Computed values

Q: What does hybrid DFT (HSE06) give for Co2Cu2Al3 (I4mm) (remark: doubtful)?
A: The E_form is -0.33 eV atom⁻¹.

Task: estimate the SevenNet-l3i5+D3(BJ) (machine-learned potential) result for KAlTe2 (Cccm).
Answer: E_form -0.76 eV atom⁻¹

Task: estimate the DFT-LDA result for YSeCl (Pmmn) (remark: doubtful: it includes the strain energy of another functional's geometry).
Answer: E_form -2.16 eV atom⁻¹

Q: What does hybrid DFT (HSE06) give for Cu2ZnGeSe4 (Pmn21)?
A: The E_form is -0.50 eV atom⁻¹.